First-principles data

At the PBEsol level, Al<sub>6</sub>GaN<sub>8</sub>Sc in Pm shows a mean bond length between the Sc site and its 4 nearest neighbours of 2.035 Å. According to PBEsol, GaScO3 in C2/m has a mean bond length between the Sc site and its 4 nearest neighbours of 2.046 Å. At the PBE level, BGa<sub>3</sub>N<sub>8</sub>Sc<sub>4</sub> in Pm shows a mean bond length between the Sc site and its 4 nearest neighbours of 2.092 Å. According to PBEsol, GaN<sub>3</sub>ScY in Cm has a mean bond length between the Sc site and its 4 nearest neighbours of 2.074 Å.